Calculated properties

1. orthorhombic ZnSiN2, (010) surface plane, N termination above ZnSi: r2SCAN meta-GGA N surface-atom displacement along the outward normal, referenced to the slab center 0.04 Å
2. Hf8C4N (R-3m), (0001) surface, ending in half a plane of N over 4 Hf: r2SCAN meta-GGA tensile surface stress τ averaged over in-plane directions 1.5 N/m